DFT results

With HSE06 on r2SCAN geometries, we obtain for substitutional F on the N site at a pure-screw threading dislocation (b = c) in GaN (gallium mononitride) in P6_3mc (b = [0001], line direction [0001], lowest-energy core found, one defect every 10.4 Å along the line) (remark: not checked against measurements) an equilibrium charge state q at the dislocation core for E_F = E_VBM + E_g/2 of 2 e, a stable q (bulk site, E_F − E_V = E_g/2) of 2 e, a core-site defect level (+2/0) above bulk E_v of 1.68 eV and a (+2/0) transition level above the bulk valence band maximum for the defect in bulk material of 2.68 eV.